According to rVV10, BaGe2Br6 (C2/m) has a calculated band gap of 2.22 eV.

According to PET-OMAD-S+D3(BJ) (machine-learned potential), 4H-SnS2 (remark: doubtful: it relaxed to a cell whose proportions differ from the given one's by over 8%) has a volume of 21.1 Å³/atom.

According to HSE06, IrNb5 (Cmmm) has a volume of 17.0 Å³/atom.

According to rev-vdW-DF2, TaSn3S4Se4 (P3m1) has a calculated band gap of 0.00 eV.

At the MACE-MPA-0 (machine-learned potential) level, Cu3Cr (Fm-3m) (remark: not the ground state) shows an elastic constant C11 of 130.5 GPa, an elastic constant C12 of 130.6 GPa and an elastic constant C44 of 96.76 GPa.

According to GGA-PBEsol, LiYSSe (R3m) has an elastic constant C33 of 71.71 GPa, an elastic constant C44 of 22.14 GPa, a Poisson's ratio (Hill average) of 0.249, a longitudinal speed of sound in a polycrystal of 4.612 km/s, a transverse speed of sound in a polycrystal of 2.666 km/s and an elastic Debye temperature of 320.0 K.

At the GGA-PBEsol level, zinc-blende InP (F-43m) (-2.25% biaxial strain in the (110) plane, other dimensions held) shows an energy relative to the unstrained cell of 13.45 meV/atom and a mean in-plane stress, positive in tension of -3.922 GPa.

According to MS-PBEl, MoNbZr2N4 (Pmm2) has a volume of 11.2 Å³/atom.

According to HSE06, AlGa5P2As4 (R3) (+1.2% uniaxial strain along [1-100]) (remark: without LO-TO splitting) has a highest zone-center phonon of 409 cm-1.

According to GGA-PBEsol, Ga3Al2N4P (Imm2) has a formation energy of -0.69 eV/atom.

At the r²SCAN level, Ni4Au (R-3m) (at 8 GPa) shows a lattice constant a of 2.590 Å, a lattice constant c of 30.49 Å, a density of 12.14 g/cm³, a mean distance to the nearest neighbour of 2.442 Å, a shortest distance from Ni to its first shell of neighbours of 2.405 Å and a longest distance from Ni to its first shell of neighbours of 2.698 Å.

According to optPBE-vdW, TiTeSe2S2 (P-1) (+1.2% biaxial strain in the (100) plane) has a volume of 25.3 Å³/atom.